Calculated properties

ZrTeHI (No. 160), two-dimensional (2D) nanosheet, 1 layer by HSE06+D3(BJ) (remark: doubtful: it includes the strain energy of another functional's geometry) => enthalpy of formation -0.98 eV per atom
Ta₈Ru (No. 139) by PBEsol => volume per atom 17.1 Å³/atom